## RuCoNi2Si8 (I4/mmm, No. 139), neutral vacancy on the Si sublattice (V_Si) (site 1 of 2), supercell size: 24 atoms, reference: pure elements
DFT-HSE06 results
remark: doubtful: it includes the strain energy of another functional's geometry
defect formation energy: 2.05 eV